Simulation summary

[r²SCAN+rVV10] triclinic FeSi3P5 (space group P1): cell volume per atom = 15.7 Å^3/atom
[r2SCAN meta-GGA] orthorhombic Li3Sc5Ga3H5 (space group Imm2): formation energy per atom = -0.56 eV atom⁻¹
[r²SCAN+U] tetragonal Li2FeVO4 (space group I-4m2): largest atomic magnetic moment = 3.92 Bohr magnetons, J_s = 0.00 T, FM stabilisation energy against the most favourable competing order = -140 meV per magnetic atom
[r²SCAN+rVV10] triclinic ZrWSe4 (space group P1): total magnetic moment per atom = 0.00 Bohr magnetons per atom